First-principles data

Sc4Au6LiCu (space group I4mm)
functional: GGA-PBEsol
bulk modulus: 117 GPa

Nb3Mo3AgAl (space group Pmm2)
functional: GGA-PBEsol
bulk modulus: 204 GPa

YWO4 (space group #65)
functional: MACE-MPA-0 (machine-learned potential)
bulk modulus: 169 GPa

Ca2Cu3 (space group #164)
functional: GGA-PBEsol
bulk modulus: 40 GPa

Al2SnTe (space group #122)
functional: GGA-PBEsol
bulk modulus: 45 GPa

Rb4HClBr2 (space group #10)
functional: SevenNet-0 (machine-learned potential)
bulk modulus: 12 GPa

Rb2MnGeS4 (space group #121)
functional: GGA-PBEsol
bulk modulus: 27 GPa

Ta4C2PS (space group #187)
functional: GGA-PBEsol
bulk modulus: 240 GPa

Ba2SiS4 (barium thiosilicate) (space group #11)
functional: GGA-PBEsol
bulk modulus: 33 GPa

NbMoAs2 (space group #44)
functional: GGA-PBEsol
bulk modulus: 190 GPa

Mo2BSn (space group #194)
functional: GGA-PBEsol
bulk modulus: 187 GPa

ZrTiSi (space group I4/mmm)
functional: HSE
bulk modulus: 143 GPa

NbSi (space group #63)
functional: PET-OMAD-S (machine-learned potential)
bulk modulus: 170 GPa

CdZn5Se2Te4 (space group P3m1)
functional: Stillinger-Weber (force field)
bulk modulus: 60 GPa

RuWO5 (space group #38)
functional: MACE-MPA-0 (machine-learned potential)
bulk modulus: 161 GPa

NiPtAl2 (space group #119)
functional: MACE-MPA-0 (machine-learned potential)
bulk modulus: 178 GPa